crystal & symmetry & functional & Bi6S2Se2Te5–In6S2Se2Te5 mixing energy (C2/m endmembers as reference) [meV per atom] \\
\hline
In5BiS2Se2Te5 & Cm & rVV10 & -0.035 \\